Computed values

Calculations on cubic ordered Mg$_{0.25}$Zn$_{0.75}$O (Pm$\bar{3}$m) with PBE+U (remark: doubtful: it includes the strain energy of another functional's geometry) yield a mixing energy relative to ZnO and MgO in the Fm$\bar{3}$m structure of -3.646 meV per atom.